ZrO2-Ta2O5 glass (31.6 mol% Ta2O5, balance ZrO2) by r²SCAN+rVV10 (remark: a learned potential made the glass) → mass density 6.786 g/cm3, E 112 GPa, average number of nearest neighbors per cation 6.10, average bond length 2.059 angstrom, ΔEf -3.33 eV/atom
Sc2O3-Ta2O5-HfO2 glass (35.2 mol% Sc2O3 and 24.8 mol% Ta2O5, balance HfO2) by DFT-r2SCAN (remark: a learned potential made the glass) → static k value 18.5
Te63Se24As13 glass by r²SCAN+rVV10 (remark: a learned potential made the glass) → mass density 5.343 g/cm3, E 18.5 GPa, mean coordination number ⟨r⟩ 2.32, average bond length 2.687 angstrom, ΔEf 0.0849 eV/atom
amorphous La88Si12 oxide by r²SCAN with HSE06's shift (remark: a learned potential made the glass) → calculated Tauc gap 5.15 eV, refractive index n at λ = 633 nm 2.034
amorphous Hf57Si35Mg8 oxide by r²SCAN with HSE06's shift (remark: a learned potential made the glass) → calculated Tauc gap 5.83 eV, refractive index n at λ = 633 nm 1.839
Zn0.68Sn0.25In0.07O1.285 glass by DFT-r2SCAN (remark: a learned potential made the glass) → static k value 14.4
Zr0.54Ti0.29Si0.17O2 glass by r²SCAN with HSE06's shift (remark: a learned potential made the glass) → calculated Tauc gap 4.43 eV, refractive index n at λ = 633 nm 2.127
amorphous Zn60Ge20Sn20 oxide by r²SCAN with HSE06's shift (remark: a learned potential made the glass) → refractive index n at λ = 633 nm 1.972
GeO2-TiO2-Nb2O5 glass (22.7 mol% TiO2 and 3.1 mol% Nb2O5, balance GeO2) by r²SCAN+rVV10 (remark: a learned potential made the glass) → mass density 3.768 g/cm3, E 51.2 GPa, average number of nearest neighbors per cation 4.34, average bond length 1.790 angstrom, ΔEf -2.11 eV/atom
non-crystalline Co89Zr11 by DFT-r2SCAN (remark: a learned potential made the glass) → mass density 8.572 g/cm3, mean coordination number ⟨r⟩ 12.6, average bond length 2.589 angstrom, ΔEf 0.00961 eV/atom
amorphous C62H17Si16N5 at 2.179 g/cm³ by r²SCAN+rVV10 (remark: a learned potential made the glass) → E 167 GPa, mean coordination number ⟨r⟩ 3.37, average bond length 1.641 angstrom, ΔEf 0.245 eV/atom, P 0.18 GPa
amorphous Fe66B19Si15 by DFT-r2SCAN (remark: a learned potential made the glass) → mass density 6.803 g/cm3, mean coordination number ⟨r⟩ 11.9, average bond length 2.459 angstrom, ΔEf -0.0590 eV/atom
non-crystalline Co64Nb16Ni12Mo8 by DFT-r2SCAN (remark: a learned potential made the glass) → mass density 9.058 g/cm3, mean coordination number ⟨r⟩ 12.4, average bond length 2.601 angstrom, ΔEf 0.109 eV/atom
Y0.39Hf0.31Zr0.3OxNy glass (N/(N+O) = 0.29) by r²SCAN+rVV10 (remark: a learned potential made the glass) → mass density 6.713 g/cm3, E 135 GPa, average number of nearest neighbors per cation 6.02, average bond length 2.206 angstrom, ΔEf -3.14 eV/atom
amorphous Sn64Al22Si9Zr5 oxide by r²SCAN+rVV10 (remark: a learned potential made the glass) → mass density 5.648 g/cm3, E 137 GPa, average number of nearest neighbors per cation 5.54, average bond length 2.000 angstrom, ΔEf -2.22 eV/atom
Te56Ge31Se13 glass by DFT-r2SCAN (remark: a learned potential made the glass) → static k value 25.4
amorphous Hf82Zr10La8 oxide by r²SCAN with HSE06's shift (remark: a learned potential made the glass) → calculated Tauc gap 5.41 eV, refractive index n at λ = 633 nm 2.099
S56.9As27Se16.1 glass by a learned potential → mass density 3.021 g/cm3, atomic density (N) 35.55 atoms/nm³, average coordination 2.268
non-crystalline W67B33 by DFT-r2SCAN (remark: a learned potential made the glass) → mass density 16.35 g/cm3, mean coordination number ⟨r⟩ 11.7, average bond length 2.633 angstrom, ΔEf 0.0680 eV/atom
Se73Ge21Si6 glass by r²SCAN with HSE06's shift (remark: a learned potential made the glass; this method failed a lab check: Tauc gap, between like materials) → calculated Tauc gap 1.58 eV
Al0.65Si0.35OxNy glass (N/(N+O) = 0.18) by DFT-r2SCAN (remark: a learned potential made the glass) → static k value 8.04
amorphous Sn76Si14In10 oxide by r²SCAN+rVV10 (remark: a learned potential made the glass) → mass density 5.994 g/cm3, E 117 GPa, average number of nearest neighbors per cation 5.55, average bond length 2.032 angstrom, ΔEf -1.90 eV/atom
HfO2/Ta2O5/La2O3-doped Al2O3 glass (11.3 mol% HfO2, 6.6 mol% Ta2O5 and 5.7 mol% La2O3) by DFT-r2SCAN (remark: a learned potential made the glass) → static k value 11.4
Zn0.4In0.31Sn0.29O1.445 glass by r²SCAN+rVV10 (remark: a learned potential made the glass) → mass density 6.462 g/cm3, E 108 GPa, average number of nearest neighbors per cation 5.24, average bond length 2.075 angstrom, ΔEf -1.70 eV/atom
PbO-TeO2 glass (37 mol% PbO, balance TeO2) by r²SCAN with HSE06's shift (remark: a learned potential made the glass) → calculated Tauc gap 3.49 eV, refractive index n at λ = 633 nm 2.213
Te50As22S22Se6 glass by DFT-r2SCAN (remark: a learned potential made the glass) → static k value 19.5
ZnO/Ga2O3-doped SnO2 glass (12.3 mol% ZnO and 11.7 mol% Ga2O3) by r²SCAN+rVV10 (remark: a learned potential made the glass) → mass density 6.375 g/cm3, E 130 GPa, average number of nearest neighbors per cation 5.51, average bond length 2.035 angstrom, ΔEf -1.77 eV/atom
amorphous Al61B39 oxide by DFT-r2SCAN (remark: a learned potential made the glass) → static k value 6.43
non-crystalline Co76Hf13Zr11 by DFT-r2SCAN (remark: a learned potential made the glass) → mass density 9.691 g/cm3, average bond length 2.660 angstrom, ΔEf -0.0590 eV/atom
Hf0.45Ti0.39Zr0.16O2 glass by r²SCAN+rVV10 (remark: a learned potential made the glass) → mass density 6.650 g/cm3, E 133 GPa, average number of nearest neighbors per cation 6.09, average bond length 2.051 angstrom, ΔEf -3.54 eV/atom
Si0.82Al0.18OxNy glass (N/(N+O) = 0.42) by r²SCAN with HSE06's shift (remark: a learned potential made the glass) → calculated Tauc gap 5.50 eV, refractive index n at λ = 633 nm 1.729
amorphous As30S70 by DFT-r2SCAN (remark: a learned potential made the glass) → static k value 7.62